| Formula | Space group | System | Functional | Remark | Result | lab value |
|---|---|---|---|---|---|---|
| layered hexagonal (held flat) Al0.67Sc0.33N with Ga on 8.33% of the cation sites | - | clamped to the wurtzite phase's (0001) plane at -3% biaxial strain, one quasi-random Al28Sc16Ga4N48 cell | LDA | not checked against measurements | cell parameter a 3.150 Å; unit-cell dimension along the c axis 4.570 Å | - |
| (Ca, Hf) co-doped layered hexagonal AlN with 8.33% Ca and 8.33% Hf on the cation sites, layers held flat | - | fully relaxed, single Al40Ca4Hf4N48 SQS | r2SCAN+rVV10 | not checked against measurements | cell parameter a 3.379 Å; unit-cell dimension along the c axis 4.289 Å | - |
| Ga-substituted Al0.75Sc0.25N in the layered hexagonal phase, kept flat, with Ga at 33.3% cation-site occupancy | - | fully relaxed, single Al20Ga16Sc12N48 SQS | PBEsol | - | cell parameter a 3.410 Å; unit-cell dimension along the c axis 4.379 Å | - |
| polar orthorhombic (Pca21) HfO2 with Er on 6.25% of the cation sites and compensating vacancies on 1.56% of the O sites | - | (111) film at +2% biaxial strain, one quasi-random Hf30Er2O63 cell | r2SCAN | not checked against measurements | cell parameter a 5.304 Å; b-axis lattice constant 5.089 Å; unit-cell dimension along the c axis 5.120 Å | - |
| wurtzite Al0.917Ga0.083N, 180° domain wall, (10-10) wall plane | - | IDB* zigzag inversion boundary, a single random decoration of 216 lattice sites | r2SCAN+rVV10 | - | unit-cell parameter a in the single-domain state 3.109 Å; c-axis lattice parameter (single domain) 4.993 Å | - |
| layered hexagonal (held flat) AlN with Sc on 27.1% of the cation sites | - | clamped to the wurtzite phase's (0001) plane at +1% biaxial strain, one quasi-random Al35Sc13N48 cell | PBEsol | not checked against measurements | cell parameter a 3.267 Å; unit-cell dimension along the c axis 4.408 Å | - |
| perovskite polymorph of PbTiO3 | - | film orientation: (001), biaxial strain: -1%, SG: P4mm, axes: pseudocubic, a ≤ b | LDA | not checked against measurements; functionals give different space groups | lattice parameter along the a axis 3.884 Å; b-axis length 3.884 Å; length of lattice vector c 4.008 Å; cell volume per formula unit 60.45 Å³; average bond angle at anions shared by neighboring octahedra 169.6 ° | - |
| sodium- and gallium-codoped wurtzite ZnO, with 8.33% and 8.33% of cation sites occupied, respectively | - | fully relaxed, single Zn40Na4Ga4O48 SQS | PBEsol | not checked against measurements | cell parameter a 3.255 Å; unit-cell dimension along the c axis 5.231 Å | - |
| layered hexagonal (held flat) GaN with Sc on 25% of the cation sites, with the dopants filling whole columns along c | - | stress-free, Ga36Sc12N48 cell | LDA | - | cell parameter a 3.390 Å; unit-cell dimension along the c axis 4.516 Å | - |
| wurtzite AlN containing 33.3 at.% chromium relative to total cations | - | fully relaxed, single Al32Cr16N48 SQS | r2SCAN+rVV10 | not checked against measurements | cell parameter a 3.176 Å; unit-cell dimension along the c axis 4.884 Å | - |
| MgO with the sodium chloride structure | - | film orientation: (001), biaxial strain: +1%, SG: I4/mmm, axes: pseudocubic, a ≤ b | r2SCAN+rVV10 | not checked against measurements | lattice parameter along the a axis 4.229 Å; b-axis length 4.229 Å; length of lattice vector c 4.163 Å; cell volume per formula unit 18.61 Å³ | - |
| polar o-Hf0.5Zr0.5O2 with 6.25% of the cations replaced by Cr and 1.56% of the O sites left vacant as compensation | - | fully relaxed, single Hf15Zr15Cr2O63 SQS | HSE06 | not checked against measurements | cell parameter a 5.251 Å; b-axis lattice constant 5.036 Å; unit-cell dimension along the c axis 5.059 Å | - |
| Zn+V co-substituted AlN in the zinc blende structure (cation site fractions: Zn 33.3%, V 16.7%) | - | fully relaxed, single Al24Zn16V8N48 SQS | r2SCAN | not checked against measurements | cell parameter a 4.454 Å | - |
| 180° polarization domain wall on the (010) plane of orthorhombic Hf0.750Ti0.250O2 (space group No. 29, Pca2_1) | - | tetragonal distortion of equal sign in both domains, polar layers at the same height, 1 random configuration, cell size 216 sites | r2SCAN+rVV10 | - | unit-cell parameter a in the single-domain state 5.648 Å; lattice constant b (of a single domain) 4.820 Å; c-axis lattice parameter (single domain) 5.117 Å | - |
| V2N | P-31m | - | r2SCAN | - | unit-cell edge length a 4.876 Å; length of lattice vector c 4.515 Å | a = 4.91, c = 4.55 Å (β, hexagonal, beta phase, range VN0.37 to VN0.493) |
| wurtzite Al0.83Sc0.17N containing 12.5 at.% lutetium relative to total cations | - | fully relaxed, single Al34Sc8Lu6N48 SQS | r2SCAN+rVV10 | not checked against measurements | cell parameter a 3.264 Å; unit-cell dimension along the c axis 5.027 Å | - |